Simulation summary

| formula | space group | theory | remark | formation enthalpy [eV atom⁻¹] |
|---|---|---|---|---|
| Zr2PtS2Se4 | P3m1 | HSE06+D3(BJ) | doubtful: it includes the strain energy of another functional's geometry | -1.27 |
| Zr3AlS | Cmcm | r2SCAN+SOC | - | -1.00 |